We ran LAK on r2SCAN geometries on a Zn atom (bonded to 4 O at 1.91 to 2.13 Å) in amorphous InGaZnO4 (cooled at 270 K/ps) (defect-free, quenched sample 8) (remark: such values missed their lab check; a learned potential made the glass; the sign means little, as η is near 1) and found that its QCC C_Q for Zn-67 is 26.0 MHz.